First-principles data

With r2SCAN+rVV10, we obtain for monoclinic RhPoCl (space group C2/m) an effective mass of holes at 14° to the a-axis of 0.56 m₀, a hole effective mass along the b axis of 2.6 m₀ and a hole effective mass m_h* at 14° from the (001) normal of 3.4 m₀.